First-principles data

formula & space group & theory & result \\
\hline
monoclinic Bi2MgSnO6 & P21/c & r2SCAN & K0 146 GPa \\
orthorhombic Zr3NiS & Pnma & r2SCAN & Zr 4d orbital occupancy per atom 3.1; mean energy of the filled zirconium 4d states measured from the Fermi level -2.09 eV; Ni 3d orbital occupancy per atom 8.8; mean energy of the filled nickel 3d states measured from the Fermi level -2.48 eV; S 3p orbital occupancy per atom 4.5; mean energy of the filled sulfur 3p states measured from the Fermi level -5.69 eV \\